DFT-r2SCAN gives Zr2SbS (No. 160) (at the lattice parameters of Ti2SbS) a resistivity from phonons at 300 K (in the basal plane) of 18.53 μΩ cm, a resistivity from phonons at 300 K (along c) of 17.13 μΩ cm, an electron-phonon coupling constant λ of 0.477 and an electrons' mean free path at 300 K of 6.872 nm. r2SCAN+SOC predicts that Au3Zn (P4/mmm) has a density of states within about 0.2 eV of the Fermi level of 0.271 states/eV per atom and a mean Fermi velocity of 11.52 10⁵ m/s. PET-OMAD-S (machine-learned potential) predicts that Ga4N2AsSb (No. 25) has a volume of 17.7 Å³ per atom. r2SCAN+D3(BJ) gives InBa2O3Cl (No. 129) a calculated band gap of 2.70 eV. DFT-PBEsol gives AlBAs2 (No. 160) (at 15 GPa) a volume of 15.8 Å³ per atom. MACE-MPA-0 (machine-learned potential) predicts that FeLaSr2O6 (No. 225) (remark: not the ground state) has a longitudinal speed of sound in a polycrystal of 5.557 km/s, a transverse speed of sound in a polycrystal of 2.693 km/s and an elastic Debye temperature of 369.2 K. r2SCAN+SOC predicts that InNb2B2 (No. 65) has a formation energy of -0.46 eV per atom. r2SCAN+rVV10 gives NiCo3ScMg (No. 160) a formation energy of -0.22 eV per atom. DFT-HSE06 predicts that In3PSb2 (No. 156) has a density of states within about 0.2 eV of the Fermi level of 0.022 states/eV per atom, a shear modulus (Hill average) of 25.84 GPa, a Young's modulus (Hill average) of 66.08 GPa, an elastic constant C11 of 87.60 GPa, an elastic constant C12 of 31.62 GPa and an elastic constant C13 of 27.98 GPa. DFT-HSE06 gives LiZrRhPb (F-43m) a calculated smallest direct gap of 2.223 eV. DFT-PBEsol gives AuIrTa (No. 44) a calculated band gap of 0.00 eV. DFT (LDA) gives AlAu5Mg (No. 123) (remark: doubtful: it includes the strain energy of another functional's geometry) a formation energy of -0.37 eV per atom.